According to PBE+D3(BJ), AsVSe4 [P-6m2, no. 187] has a total magnetic moment per atom of 0.16 μ_B/atom. At the DFT (PBEsol) level, Ni8CO [P4/mmm] shows a total magnetic moment per atom of 0.23 μ_B/atom. At the DFT (PBE) level, ZrCr2Nb2N5 [Imm2, no. 44] (remark: not the ground state) shows a total magnetic moment per atom of 0.51 μ_B/atom. According to PBE+U, GdCo2Ga9 [P6/mmm, no. 191] has a total magnetic moment per atom of 0.65 μ_B/atom.